Q: What does LDA give for Be-substituted polar orthorhombic HfO2 with Be on 3.12% of cation sites and 1.56% of the O sites vacant to compensate it ((111) film, biaxial strain ε = -2%, one quasi-random cation arrangement in a Hf31BeO63 cell) (remark: not checked against measurements)?
A: The theoretical band gap (counting any defect levels) is 3.65 eV.

Task: estimate the HSE06 on r2SCAN+rVV10 geometries result for ZrSSe (Se/Zr/S, bottom to top) atop monolayer PtSe2, AbC BaC stacking (bottom-up stacking notation, uppercase anions, strained into a commensurate 1×1 cell) (remark: not checked against measurements).
Answer: theoretical band gap 1.06 eV

Q: What does HSE06 on r2SCAN+rVV10 geometries give for a NaCl-type SrO–BaO superlattice with (111) orientation (R-3m phase, 3/1 cation-layer periodicity, no external stress) (remark: not checked against measurements)?
A: The theoretical band gap is 4.22 eV.

Task: estimate the HSE06 on r2SCAN+rVV10 geometries result for (La, V)-codoped t-ZrO2 (P42/nmc) with dopants on 3.12% and 3.12% of cation sites, respectively (stress-free, Zr30LaVO64 SQS supercell, one configuration) (remark: not checked against measurements).
Answer: theoretical band gap (counting any defect levels) 4.13 eV

Task: estimate the PBEsol result for layered hexagonal (held flat) Zn0.67Mg0.33O with Sc on 12.5% of the cation sites and compensating vacancies on 6.25% of the cation sites (stress-free, one quasi-random Zn23Mg16Sc6O48 cell) (remark: the same calculation in HSE06 missed its lab check).
Answer: theoretical band gap (counting any defect levels) 1.35 eV

Q: What does r2SCAN+rVV10 give for monoclinic (P21/c) HfO2 with Ce on 12.5% of the cation sites (clamped to the polar phase's (001) plane at 0% biaxial strain, in its own lowest orientation, one quasi-random Hf28Ce4O64 cell) (remark: not checked against measurements)?
A: The theoretical band gap (counting any defect levels) is 2.47 eV.

Q: What does HSE06 on r2SCAN+rVV10 geometries give for polar orthorhombic (Pca21) ZrO2 with Mg on 6.25% of the cation sites and Ta on 12.5% of the cation sites (stress-free, one quasi-random Zr26Ta4Mg2O64 cell, uniform polarization reversal through the tetragonal structure)?
A: The theoretical band gap (at the transition state) is 5.24 eV.

Task: estimate the HSE06 on r2SCAN+rVV10 geometries result for 16-formula-unit rock-salt MgO supercell with 1 Ti_Mg and 2 Li_Mg (minimum-energy configuration among those examined, no residual stress, sp. gr. I4/mmm) (remark: not checked against measurements).
Answer: theoretical band gap 4.88 eV

Task: estimate the HSE06 on r2SCAN+rVV10 geometries result for the PtSe2/In2Te3 heterobilayer with polar α-In2Se3-type In2Te3 (2×2 PtSe2 on the octahedral side of a √3×√3 polar layer strained to match, 30° twist, P away from PtSe2) (remark: not checked against measurements).
Answer: theoretical band gap 1.19 eV

Task: estimate the HSE06 result for (Ga, V)-codoped t-ZrO2 (P42/nmc) with dopants on 3.12% and 3.12% of cation sites, respectively (stress-free, Zr30GaVO64 SQS supercell, one configuration) (remark: not checked against measurements).
Answer: theoretical band gap (counting any defect levels) 4.19 eV

Task: estimate the HSE06 on r2SCAN+rVV10 geometries result for antipolar o-HfO2 (Pbca) with 12.5% of cation sites occupied by Al and 6.25% by Mo (stress-free, Hf26Al4Mo2O64 SQS supercell, one configuration) (remark: not checked against measurements).
Answer: theoretical band gap (counting any defect levels) 3.09 eV

Q: What does HSE06 on r2SCAN+rVV10 geometries give for antipolar o-ZrO2 (Pbca) with 6.25% of cation sites occupied by Ca and 6.25% by Mo (stress-free, Zr28Ca2Mo2O64 SQS supercell, one configuration) (remark: not checked against measurements)?
A: The theoretical band gap (counting any defect levels) is 3.24 eV.